Calculated properties

cubic Y2O3 (Ia-3), hydrogen interstitial paired with a fluorine-on-oxygen substitution (H_i–F_O), charge 0, C1 symmetry, atom: the defect's H, with 4 Y and 6 O as neighbours by DFT-r2SCAN => on-site force constant (stiffest axis, with all other atoms held) 5.54 eV/Å², on-site force constant (middle axis, with all other atoms held) 4.52 eV/Å², on-site force constant (softest axis, with all other atoms held) 3.33 eV/Å², harmonic zero-point energy with H less that with D 59 meV
HfZrO4 (Pc), oxygen self-interstitial paired with a silicon-on-hafnium substitution (O_i–Si_Hf), polar orthorhombic phase, Hf and Zr in alternate (001) planes, charge +2, at a 4-fold site of O, C1 symmetry, atom: the defect's O with the shorter distance to its nearest O, with 1 O, 1 Si and 1 Zr as neighbours by DFT-r2SCAN => on-site force constant (stiffest axis, with all other atoms held) 26.7 eV/Å², on-site force constant (middle axis, with all other atoms held) 20.3 eV/Å², on-site force constant (softest axis, with all other atoms held) 4.92 eV/Å²
4H-SiC, silicon antisite on the carbon site paired with a carbon antisite on the silicon site (SiC–CSi), 4H polytype, charge +1, Cs symmetry, atom: the defect's C, with 3 C and 1 Si as neighbours by DFT-r2SCAN => on-site force constant (stiffest axis, with all other atoms held) 33.9 eV/Å², on-site force constant (middle axis, with all other atoms held) 18.3 eV/Å², on-site force constant (softest axis, with all other atoms held) 15.1 eV/Å²
AlN, nitrogen self-interstitial paired with a hafnium-on-aluminum substitution (N_i–Hf_Al), charge 0, Cs symmetry, atom: the defect's N, with 1 N, 2 Al and 1 Hf as neighbours by DFT-r2SCAN => on-site force constant (stiffest axis, with all other atoms held) 43.4 eV/Å², on-site force constant (middle axis, with all other atoms held) 16.0 eV/Å², on-site force constant (softest axis, with all other atoms held) 13.8 eV/Å²
orthorhombic HfO2 (Pca21), silicon-on-hafnium substitution paired with a carbon-on-oxygen substitution (SiHf–CO), charge +4, at a 4-fold site of O, C1 symmetry, atom: the defect's C, with 2 O and 1 Si as neighbours by DFT-r2SCAN => on-site force constant (stiffest axis, with all other atoms held) 64.7 eV/Å², on-site force constant (middle axis, with all other atoms held) 60.0 eV/Å², on-site force constant (softest axis, with all other atoms held) 15.6 eV/Å²
diamond-cubic Ge (Fd-3m), As on Ge's site next to Si on Ge's site, at the measured lattice, charge +1, C3v symmetry, atom: the defect's Si, with 3 Ge and 1 As as neighbours by DFT-r2SCAN => on-site force constant (stiffest axis, with all other atoms held) 12.7 eV/Å², on-site force constant (middle axis, with all other atoms held) 12.7 eV/Å², on-site force constant (softest axis, with all other atoms held) 10.5 eV/Å²
zinc-blende GaAs (F-43m), N on As's site next to Sn on Ga's site, charge -1, C3v symmetry, atom: the defect's N, with 3 Ga as neighbours by DFT-r2SCAN => on-site force constant (stiffest axis, with all other atoms held) 17.4 eV/Å², on-site force constant (middle axis, with all other atoms held) 17.3 eV/Å², on-site force constant (softest axis, with all other atoms held) 1.54 eV/Å²
GaN, boron-on-gallium substitution paired with an aluminum-on-gallium substitution (BGa–AlGa), charge +1, Cs symmetry, atom: the defect's Al, with 4 N as neighbours by DFT-r2SCAN (remark: further local modes may be missing) => on-site force constant (stiffest axis, with all other atoms held) 23.4 eV/Å², on-site force constant (middle axis, with all other atoms held) 23.1 eV/Å², on-site force constant (softest axis, with all other atoms held) 18.5 eV/Å²
anatase TiO2 (I41/amd), N on O's site next to N on O's site, charge +2, Ci but nearly C2h symmetry, atom: one of the defect's two N, with 1 N and 3 Ti as neighbours by DFT-r2SCAN => on-site force constant (stiffest axis, with all other atoms held) 63.7 eV/Å², on-site force constant (middle axis, with all other atoms held) 22.1 eV/Å², on-site force constant (softest axis, with all other atoms held) 4.59 eV/Å²
h-BN (P63/mmc), carbon-on-nitrogen substitution paired with a carbon-on-boron substitution (CN–CB), at the measured lattice, charge 0, C2v symmetry, atom: the other of the defect's two C, with 1 C and 2 B as neighbours by DFT-r2SCAN => on-site force constant (stiffest axis, with all other atoms held) 66.9 eV/Å², on-site force constant (middle axis, with all other atoms held) 57.6 eV/Å², on-site force constant (softest axis, with all other atoms held) 9.57 eV/Å²
MgO, lithium-on-magnesium substitution paired with a boron-on-magnesium substitution (LiMg–BMg), charge 0, Cs symmetry, atom: the defect's Li, with 6 O and 1 B as neighbours by DFT-r2SCAN => on-site force constant (stiffest axis, with all other atoms held) 5.44 eV/Å², on-site force constant (middle axis, with all other atoms held) 4.74 eV/Å², on-site force constant (softest axis, with all other atoms held) 2.93 eV/Å²
2H-WSe2 (P63/mmc), N on Se's site next to a vacancy of Se, 2H polytype, at the measured lattice, charge +1, C3v symmetry, atom: the defect's N, with 3 W as neighbours by DFT-r2SCAN => on-site force constant (stiffest axis, with all other atoms held) 25.9 eV/Å², on-site force constant (middle axis, with all other atoms held) 25.6 eV/Å², on-site force constant (softest axis, with all other atoms held) 8.49 eV/Å²
2H-MoS2 (P63/mmc), C on S's site next to P on S's site, 2H polytype, at the measured lattice, charge -1, C3v symmetry, atom: the defect's P, with 1 C and 3 Mo as neighbours by DFT-r2SCAN => on-site force constant (stiffest axis, with all other atoms held) 13.1 eV/Å², on-site force constant (middle axis, with all other atoms held) 12.4 eV/Å², on-site force constant (softest axis, with all other atoms held) 12.2 eV/Å²
Si, substitutional sulfur paired with substitutional platinum (SSi–PtSi), charge -2, C1 symmetry, atom: the defect's S, with 2 Si as neighbours by DFT-r2SCAN => on-site force constant (stiffest axis, with all other atoms held) 25.5 eV/Å², on-site force constant (middle axis, with all other atoms held) 10.0 eV/Å², on-site force constant (softest axis, with all other atoms held) 0.75 eV/Å²
monoclinic ZrO2, silicon-on-zirconium substitution paired with a carbon-on-oxygen substitution (SiZr–CO), charge +3, at a 3-fold site of O, C1 symmetry, atom: the defect's C, with 2 O, 1 Si and 1 Zr as neighbours by DFT-r2SCAN => on-site force constant (stiffest axis, with all other atoms held) 49.1 eV/Å², on-site force constant (middle axis, with all other atoms held) 36.8 eV/Å², on-site force constant (softest axis, with all other atoms held) 14.2 eV/Å²
alpha-Al2O3 (R-3c), fluorine-on-oxygen substitution paired with a carbon-on-aluminum substitution (FO–CAl), charge +3, C1 symmetry, atom: the defect's C, with 3 O as neighbours by DFT-r2SCAN => on-site force constant (stiffest axis, with all other atoms held) 67.2 eV/Å², on-site force constant (middle axis, with all other atoms held) 65.8 eV/Å², on-site force constant (softest axis, with all other atoms held) 24.0 eV/Å²